AM05 gives YLuAu6 (Pmm2) a density of states within about 0.4 eV of the Fermi level of 0.359 states/eV per atom.